Relaxed structures from a DFT study of Ti on Si's site at the Si core of the 90° Shockley partial in SiC (F-43m)

They can include metastable forms and reference structures, such as a clean host or a free molecule. Learned potentials proposed many of the starting structures, and made any amorphous part.

The defect in the dipole's cell (C288Si287Ti, charge +3, net moment 1 μB), relaxed in r2SCAN:
576
Lattice="15.0888 -15.1411 0.0158 16.9147 15.1411 -0.0209 0 0 12.3218" pbc="T T T"
C 8.439 -7.887 0.014
C 13.822 -7.879 0.006
Si 15.608 -7.257 0.006
Si 20.91 -7.258 0.005
C 15.638 -5.362 0.009
C 20.927 -5.387 0.011
Si 22.699 -4.784 0.027
Si 6.588 -4.723 0.008
Si 17.43 -4.74 0.007
C 22.75 -2.902 0.027
C 27.846 -2.911 0.006
C 17.529 -2.848 0.006
Si 8.29 -2.182 0.013
Si 14.007 -2.201 0.002
C 7.8 -0.333 0.037
C 14.241 -0.306 0.01
Si 16.093 0.333 -0.002
C 16.275 2.216 0.005
C 27.276 2.159 0.001
C 11.095 2.375 0.025
Si 18.089 2.845 -0.001
Si 12.852 2.935 0.026
C 18.155 4.733 0.004
C 23.55 4.676 0.027
C 12.876 4.784 0.016
Si 19.954 5.349 0.005
Si 25.353 5.322 0.002
Si 9.35 5.41 0.004
Si 14.644 5.396 0.011
C 19.965 7.248 0.001
C 9.344 7.252 0.007
C 14.639 7.265 0.009
Si 11.108 7.868 0.027
Si 16.405 7.894 0.001
Si 21.753 7.873 0.004
C 16.364 9.779 -0.006
C 21.724 9.779 -0.008
Si 12.828 10.364 0.007
Si 18.126 10.407 -0.011
Si 23.548 2.75 0.064
C 11.082 9.724 0.051
Si 24.522 -2.32 0.171
Si 10.95 0.558 0.172
C 25.058 -0.498 0.604
C 26.593 -0.49 1.312
Si 8.718 0.532 1.314
C 13.065 -12.932 1.537
Si 14.825 -12.295 1.537
C 14.746 -10.405 1.542
C 20.044 -10.375 1.531
Si 11.132 -9.805 1.548
Si 16.512 -9.774 1.54
C 11.126 -7.88 1.545
C 16.494 -7.887 1.545
C 21.781 -7.884 1.545
Si 12.925 -7.253 1.547
Si 18.265 -7.259 1.544
C 18.29 -5.376 1.547
C 7.543 -5.31 1.544
C 12.951 -5.341 1.547
Si 20.066 -4.758 1.55
Si 9.355 -4.684 1.525
Si 14.763 -4.731 1.548
C 20.144 -2.874 1.544
C 3.82 -2.824 1.545
C 14.854 -2.83 1.548
C 9.395 -2.745 1.486
Si 11.302 -2.169 1.543
Si 16.685 -2.209 1.543
C 22.168 -0.385 1.491
C 16.912 -0.32 1.531
Si 3.461 0.345 1.527
Si 18.758 0.31 1.501
Si 30.184 0.315 1.497
C 3.277 2.226 1.519
C 18.958 2.196 1.532
C 8.467 2.338 1.507
Si 26.275 2.724 1.548
Si 20.799 2.8 1.535
Si 4.993 2.906 1.495
C 15.498 4.741 1.548
C 20.847 4.704 1.543
C 26.247 4.664 1.536
Si 6.703 5.407 1.516
Si 17.282 5.371 1.544
C 22.665 7.244 1.547
C 17.291 7.259 1.542
Si 19.071 7.886 1.539
C 13.715 9.757 1.55
C 19.038 9.783 1.532
Si 15.463 10.401 1.535
Si 20.813 10.417 1.53
C 15.374 12.285 1.518
Si 17.111 12.93 1.512
C 16.911 14.823 1.492
Si 23.548 -7.283 1.558
Si 7.541 -7.249 1.557
C 23.542 -5.441 1.564
Si 25.291 -4.829 1.629
Si 21.921 -2.274 1.556
Si 26.965 -2.324 1.553
Si 5.591 -2.166 1.551
C 5.319 -0.27 1.552
C 11.687 -0.29 1.617
Si 13.48 0.349 1.579
C 13.648 2.229 1.557
Si 15.437 2.86 1.553
Si 10.217 2.979 1.56
C 10.227 4.81 1.553
Si 22.656 5.319 1.566
Si 11.999 5.403 1.558
C 11.992 7.255 1.563
Si 13.752 7.885 1.551
C 25.262 -2.989 1.717
C 24.387 2.105 1.655
Si 23.92 0.231 1.869
C 9.047 -0.271 2.964
C 29.289 -0.333 3
Si 21.338 0.266 3.02
Si 27.406 0.267 2.957
Si 7.589 2.974 3.038
Si 14.466 12.92 3.05
C 15.727 -12.926 3.078
Si 17.469 -12.282 3.078
C 12.055 -10.417 3.085
C 17.404 -10.404 3.082
Si 13.838 -9.781 3.083
Si 19.154 -9.762 3.081
C 8.441 -7.891 3.094
C 13.821 -7.881 3.086
C 19.136 -7.894 3.086
Si 15.607 -7.258 3.086
Si 20.897 -7.272 3.087
Si 10.232 -7.24 3.087
C 15.637 -5.364 3.088
C 20.902 -5.419 3.09
C 10.248 -5.307 3.081
Si 22.668 -4.842 3.097
Si 6.642 -4.664 3.087
Si 12.069 -4.708 3.094
Si 17.428 -4.742 3.087
C 22.672 -3.019 3.092
C 17.522 -2.851 3.084
C 27.849 -2.898 3.1
C 12.144 -2.798 3.106
C 6.637 -2.682 3.077
Si 2.861 -2.208 3.074
Si 14.008 -2.195 3.099
Si 19.32 -2.229 3.081
Si 8.561 -2.133 3.051
C 2.631 -0.311 3.058
C 14.261 -0.307 3.119
C 19.536 -0.34 3.059
Si 0.821 0.325 3.053
Si 16.093 0.327 3.091
Si 10.853 0.379 3.146
Si 5.924 0.504 3.118
C 16.282 2.211 3.086
C 21.659 2.152 3.097
C 27.252 2.165 3.06
C 5.846 2.336 3.058
C 11.019 2.251 3.086
Si 18.092 2.84 3.078
Si 29.04 2.821 3.054
Si 12.802 2.874 3.095
C 12.85 4.745 3.093
C 18.159 4.732 3.081
C 23.548 4.676 3.127
C 7.585 4.809 3.059
Si 25.354 5.319 3.084
Si 9.347 5.418 3.088
Si 14.627 5.374 3.089
Si 19.96 5.353 3.083
C 14.63 7.249 3.088
C 9.34 7.26 3.091
C 19.976 7.259 3.078
Si 11.11 7.861 3.109
Si 16.399 7.886 3.081
Si 21.769 7.892 3.082
C 11.091 9.707 3.133
C 16.359 9.771 3.075
C 21.758 9.82 3.07
Si 12.827 10.366 3.095
Si 18.121 10.403 3.069
C 18.026 12.294 3.055
Si 23.537 2.752 3.185
Si 24.354 -2.345 3.269
C 23.84 -0.513 3.733
Si 8.165 0.548 4.345
C 22.3 -0.504 4.407
C 26.737 -0.377 4.542
C 13.048 -12.935 4.616
Si 14.816 -12.298 4.62
C 14.741 -10.407 4.626
C 20.042 -10.373 4.63
Si 11.151 -9.782 4.629
Si 16.509 -9.775 4.626
C 11.136 -7.868 4.628
C 16.49 -7.889 4.628
C 21.781 -7.878 4.63
Si 18.262 -7.262 4.629
Si 23.547 -7.272 4.645
Si 7.54 -7.248 4.634
Si 12.931 -7.248 4.629
C 18.284 -5.382 4.63
C 23.543 -5.424 4.649
C 7.542 -5.311 4.628
C 12.959 -5.344 4.631
Si 20.059 -4.772 4.63
Si 9.35 -4.676 4.631
Si 14.767 -4.732 4.631
C 20.129 -2.898 4.625
C 3.808 -2.835 4.61
C 14.865 -2.838 4.634
C 9.383 -2.736 4.636
Si 21.903 -2.33 4.615
Si 26.959 -2.268 4.63
Si 5.576 -2.177 4.605
Si 16.689 -2.209 4.628
C 5.211 -0.294 4.613
C 16.921 -0.322 4.624
Si 3.415 0.344 4.606
Si 18.738 0.312 4.606
Si 30.155 0.312 4.561
C 3.269 2.227 4.606
C 13.634 2.226 4.634
C 18.948 2.201 4.62
C 8.442 2.336 4.572
Si 20.78 2.814 4.622
Si 26.345 2.804 4.634
Si 4.987 2.909 4.624
Si 10.205 2.928 4.618
Si 15.43 2.854 4.625
C 15.494 4.736 4.627
C 20.84 4.714 4.627
C 26.283 4.709 4.619
C 10.219 4.778 4.622
Si 22.649 5.331 4.647
Si 6.701 5.412 4.608
Si 11.99 5.387 4.635
Si 17.28 5.366 4.622
C 11.988 7.244 4.644
C 17.289 7.255 4.62
C 22.663 7.25 4.627
Si 13.75 7.876 4.63
Si 19.07 7.881 4.618
C 13.715 9.746 4.628
C 19.035 9.777 4.609
Si 15.461 10.399 4.613
Si 20.81 10.409 4.607
C 15.369 12.288 4.596
Si 17.106 12.93 4.591
C 16.896 14.824 4.568
Si 25.3 -4.818 4.686
C 25.277 -2.969 4.74
Si 11.272 -2.16 4.666
C 11.543 -0.267 4.728
Si 13.424 0.351 4.662
C 24.562 2.14 4.739
Si 24.99 0.259 4.951
C 7.802 -0.279 5.942
Si 21.513 0.256 6.049
Si 8.298 -2.139 6.098
C 19.625 -0.343 6.106
C 29.368 -0.337 6.118
Si 0.816 0.323 6.143
Si 27.571 0.265 6.077
Si 6.035 0.353 6.139
C 5.891 2.241 6.134
C 21.691 2.153 6.138
Si 7.591 2.953 6.127
C 7.586 4.795 6.14
Si 18.122 10.403 6.147
C 18.027 12.295 6.133
Si 14.471 12.911 6.138
C 15.726 -12.928 6.162
Si 17.473 -12.287 6.169
C 12.058 -10.412 6.17
C 17.407 -10.404 6.168
Si 13.839 -9.778 6.169
Si 19.159 -9.758 6.173
C 8.441 -7.887 6.175
C 13.822 -7.879 6.17
C 19.145 -7.884 6.172
Si 15.607 -7.256 6.17
Si 20.91 -7.259 6.174
Si 10.232 -7.241 6.17
C 15.637 -5.362 6.173
C 20.927 -5.388 6.175
C 10.253 -5.311 6.167
Si 22.699 -4.784 6.189
Si 6.591 -4.717 6.163
Si 12.074 -4.714 6.174
Si 17.429 -4.74 6.17
C 22.75 -2.901 6.188
C 27.846 -2.911 6.166
C 6.517 -2.818 6.15
C 12.16 -2.81 6.186
C 17.528 -2.848 6.168
Si 2.865 -2.212 6.153
Si 14.015 -2.201 6.176
Si 19.333 -2.226 6.158
C 2.64 -0.317 6.157
C 14.275 -0.312 6.173
Si 16.094 0.327 6.158
C 16.279 2.212 6.164
C 27.275 2.159 6.163
C 11.065 2.337 6.171
Si 18.088 2.843 6.158
Si 23.549 2.75 6.224
Si 29.05 2.831 6.15
Si 12.827 2.908 6.167
C 18.155 4.731 6.163
C 23.551 4.676 6.187
C 12.866 4.767 6.174
Si 19.954 5.349 6.165
Si 25.353 5.322 6.162
Si 9.347 5.409 6.158
Si 14.635 5.386 6.167
C 19.965 7.247 6.161
C 9.342 7.252 6.164
C 14.635 7.258 6.169
Si 11.106 7.867 6.184
Si 16.401 7.889 6.16
Si 21.753 7.874 6.164
C 11.081 9.723 6.21
C 16.36 9.775 6.154
C 21.725 9.779 6.15
Si 12.827 10.364 6.166
Si 24.522 -2.32 6.332
Si 10.86 0.503 6.327
C 25.058 -0.498 6.764
Si 8.702 0.503 7.369
C 26.593 -0.49 7.473
C 8.479 2.337 7.632
C 13.064 -12.933 7.701
Si 14.825 -12.296 7.705
C 14.746 -10.406 7.707
C 20.054 -10.401 7.705
Si 11.131 -9.805 7.712
Si 16.512 -9.774 7.708
C 11.126 -7.879 7.711
C 16.494 -7.887 7.709
C 21.784 -7.896 7.713
Si 12.926 -7.254 7.712
Si 18.265 -7.259 7.711
Si 23.548 -7.287 7.719
Si 7.54 -7.248 7.714
C 18.29 -5.376 7.71
C 23.541 -5.444 7.725
C 7.536 -5.311 7.703
C 12.954 -5.344 7.717
Si 20.066 -4.758 7.713
Si 9.339 -4.652 7.687
Si 14.765 -4.732 7.714
C 20.144 -2.874 7.706
C 3.799 -2.841 7.696
C 14.861 -2.831 7.72
C 9.352 -2.666 7.658
Si 21.922 -2.274 7.718
Si 26.965 -2.325 7.714
Si 5.564 -2.198 7.693
Si 11.289 -2.158 7.716
Si 16.691 -2.208 7.707
C 22.168 -0.385 7.651
C 5.315 -0.305 7.703
C 16.924 -0.319 7.693
Si 3.483 0.328 7.699
Si 18.763 0.309 7.663
Si 30.182 0.314 7.663
Si 13.522 0.353 7.72
C 3.293 2.214 7.689
C 13.654 2.234 7.709
C 18.96 2.196 7.692
Si 26.274 2.724 7.71
Si 20.801 2.799 7.695
Si 5.024 2.867 7.686
Si 15.444 2.863 7.702
Si 10.206 2.989 7.674
C 15.499 4.743 7.707
C 20.847 4.703 7.703
C 26.246 4.665 7.697
C 10.229 4.817 7.707
Si 22.656 5.317 7.726
Si 6.711 5.389 7.692
Si 11.998 5.408 7.707
Si 17.282 5.37 7.702
C 22.664 7.241 7.707
C 11.992 7.258 7.721
C 17.288 7.257 7.701
Si 13.752 7.887 7.709
Si 19.067 7.881 7.699
C 13.714 9.757 7.709
C 19.029 9.775 7.69
Si 15.463 10.4 7.695
Si 20.803 10.403 7.687
C 15.373 12.284 7.679
Si 17.11 12.928 7.674
C 16.908 14.821 7.664
Si 25.291 -4.831 7.789
C 11.731 -0.29 7.762
C 24.387 2.105 7.816
C 25.261 -2.99 7.877
Si 23.92 0.231 8.029
C 8.123 -0.236 9.023
Si 27.405 0.266 9.119
C 15.735 -12.929 9.241
Si 17.483 -12.292 9.242
C 12.054 -10.419 9.247
C 17.408 -10.41 9.245
Si 13.837 -9.783 9.246
Si 19.161 -9.774 9.244
C 13.822 -7.884 9.249
C 19.139 -7.902 9.248
Si 15.608 -7.259 9.248
Si 10.227 -7.233 9.247
C 10.238 -5.282 9.241
Si 6.602 -4.705 9.242
Si 17.43 -4.741 9.249
C 17.526 -2.851 9.248
C 6.544 -2.79 9.23
Si 2.862 -2.214 9.235
Si 19.323 -2.228 9.243
Si 8.34 -2.12 9.173
C 2.65 -0.321 9.226
C 19.539 -0.339 9.222
C 29.288 -0.334 9.163
Si 0.838 0.321 9.22
Si 21.341 0.266 9.182
Si 6.189 0.374 9.208
Si 11.107 0.534 9.228
C 5.93 2.237 9.219
C 16.286 2.216 9.245
C 27.251 2.164 9.222
C 11.056 2.337 9.233
Si 18.097 2.842 9.237
Si 29.039 2.819 9.216
Si 7.643 2.899 9.208
Si 12.849 2.928 9.236
C 18.159 4.731 9.241
C 7.606 4.765 9.229
Si 19.958 5.348 9.243
Si 25.353 5.319 9.245
Si 9.349 5.414 9.244
Si 14.64 5.39 9.246
C 19.968 7.249 9.239
C 14.634 7.26 9.248
Si 16.402 7.89 9.241
Si 21.757 7.876 9.242
C 16.359 9.774 9.235
C 21.732 9.788 9.229
Si 18.121 10.402 9.229
C 18.026 12.292 9.217
Si 14.467 12.92 9.211
C 8.438 -7.888 9.255
Si 20.899 -7.28 9.25
C 15.639 -5.365 9.251
C 20.903 -5.423 9.252
Si 22.668 -4.845 9.258
Si 12.067 -4.706 9.256
C 22.673 -3.021 9.253
C 27.849 -2.898 9.261
C 12.134 -2.79 9.272
Si 14.01 -2.196 9.263
C 14.277 -0.3 9.279
Si 16.119 0.333 9.251
C 21.659 2.152 9.258
Si 23.537 2.752 9.346
C 23.547 4.676 9.288
C 12.863 4.776 9.25
C 9.342 7.257 9.251
Si 11.11 7.861 9.267
C 11.091 9.707 9.293
Si 12.827 10.367 9.255
Si 24.354 -2.346 9.43
C 23.841 -0.514 9.894
C 22.301 -0.505 10.568
C 26.736 -0.378 10.704
C 5.33 -0.3 10.738
Si 3.498 0.329 10.745
Si 30.159 0.311 10.721
C 16.902 14.822 10.727
C 13.05 -12.936 10.776
Si 14.819 -12.301 10.778
C 14.742 -10.409 10.785
C 20.057 -10.399 10.779
Si 11.15 -9.782 10.788
Si 16.51 -9.777 10.783
C 11.136 -7.867 10.784
C 16.491 -7.891 10.788
C 21.786 -7.892 10.79
Si 7.537 -7.252 10.796
Si 18.262 -7.263 10.786
Si 23.549 -7.277 10.806
Si 12.931 -7.249 10.787
C 18.285 -5.383 10.79
C 23.544 -5.427 10.811
C 7.529 -5.315 10.787
C 12.96 -5.343 10.788
Si 20.06 -4.771 10.789
Si 25.3 -4.819 10.848
Si 9.325 -4.663 10.781
Si 14.769 -4.733 10.79
C 20.13 -2.898 10.787
C 3.804 -2.841 10.776
C 14.867 -2.836 10.793
C 9.316 -2.658 10.77
Si 21.904 -2.331 10.776
Si 26.959 -2.268 10.791
Si 5.568 -2.195 10.768
Si 11.226 -2.175 10.801
Si 16.693 -2.209 10.789
C 16.923 -0.32 10.79
C 11.388 -0.246 10.846
Ti 8.934 0.306 10.838
Si 18.743 0.314 10.77
Si 13.512 0.41 10.804
C 3.299 2.215 10.759
C 18.947 2.201 10.782
C 8.506 2.28 10.77
C 13.643 2.26 10.791
Si 20.78 2.814 10.784
Si 26.344 2.804 10.795
Si 5.029 2.869 10.754
Si 15.452 2.872 10.785
Si 10.228 2.964 10.799
C 15.5 4.748 10.787
C 20.839 4.713 10.788
C 26.282 4.71 10.78
C 10.232 4.8 10.787
Si 22.648 5.329 10.809
Si 6.714 5.391 10.763
Si 12.003 5.403 10.799
Si 17.286 5.372 10.783
C 22.659 7.247 10.789
C 11.992 7.253 10.806
C 17.29 7.258 10.782
Si 13.755 7.883 10.791
Si 19.069 7.88 10.779
C 13.717 9.751 10.789
C 19.032 9.776 10.771
Si 15.463 10.402 10.775
Si 20.805 10.403 10.768
C 15.372 12.29 10.758
Si 17.111 12.93 10.753
C 25.277 -2.971 10.902
C 24.562 2.14 10.9
Si 24.99 0.259 11.112
Si 21.513 0.256 12.211
Si 27.571 0.265 12.237
C 15.731 -12.928 12.315
Si 17.478 -12.289 12.31
C 12.058 -10.412 12.328
C 17.409 -10.405 12.32
Si 13.839 -9.778 12.327
Si 19.161 -9.759 12.313
C 19.145 -7.885 12.323
Si 10.232 -7.242 12.322
C 10.25 -5.309 12.309
Si 12.071 -4.713 12.323
C 6.511 -2.823 12.321
C 12.148 -2.798 12.316
Si 2.876 -2.208 12.317
Si 19.334 -2.226 12.319
C 2.671 -0.313 12.296
C 19.625 -0.343 12.269
C 29.368 -0.337 12.277
Si 0.833 0.323 12.292
Si 6.073 0.372 12.291
C 5.906 2.247 12.301
C 21.69 2.153 12.3
Si 29.05 2.831 12.308
Si 7.614 2.933 12.283
C 7.595 4.783 12.305
C 18.034 12.3 12.298
Si 14.472 12.911 12.299
